DFT results

- V3CrIr4 in P4/mmm, (201) surface: r²SCAN (remark: on (201), O next to Ir and V, H to Ir) energy of H2O's fragments side by side in r2SCAN -1.98 eV
- tetragonal germanium ditelluride (GeTe2) in I4/mcm, (213) surface plane: r2SCAN+rVV10 surface energy 0.12 J/m²
- tetragonal lithium magnesium tin sulfide Li2MgSnS4 in I-4: HSE06 magnetic moment 0.00 μB per atom
- orthorhombic yttrium silver sulfide Y4AgS2 in Cmcm, neutral S vacancy defect, in the sulfur-rich limit: r²SCAN formation energy 4.94 eV
- tetragonal intermetallic Fe3Ni4Ga (100) surface in I4/mmm: r²SCAN surface energy 2.32 J/m²
- trigonal CdBi8Ge7Se20 in P3m1: r2SCAN+rVV10 magnetic moment 0.00 μB per atom
- ZnNiPt2O6 in R3: r²SCAN (remark: the magnetic order is undecided) largest atomic moment 1.59 μB, magnetisation 0.22 T, lead of parallel spins over the best other order 0.0 meV per magnetic atom
- triclinic H12O4HfTaF12 in P-1: r2SCAN+rVV10 shear modulus 10 GPa, Young's modulus 24 GPa